First-principles data

* perovskite-type BaTiO3 in which neodymium replaces 6 of the barium atoms and aluminum replaces 6 of the titanium atoms in 8 formula units, one quasi-random cell, stress-free, space group Ama2: PBEsol (remark: not checked against measurements; its symmetry isn't settled; one mode may be slightly unstable; a negative frequency is imaginary) lowest zone-center optical phonon (40-atom cell, no LO-TO splitting) -16 cm-1, highest zone-center optical phonon (40-atom cell, no LO-TO splitting) 789 cm-1
* (101)-oriented alpha-cristobalite SiO2 with 4.9 Q3 Si-OH surface sites per nm², band of the bend of OH bonded to Hf (one mode per cell) at the reacting site after the step Hf-O-H* + Ti(OMe)4 → Hf-O-Ti(OMe)3* + MeOH (earlier: HfCl4 binds at O-H and loses Cl as HCl, then H2O replaces the grafted group's Cl with OH, releasing HCl (three times)), computational cell 1.6 nm² in area: r²SCAN+rVV10 (remark: the product may have lower forms; less sure, as it couples to atoms that were held) share of the named motion in the band 74 %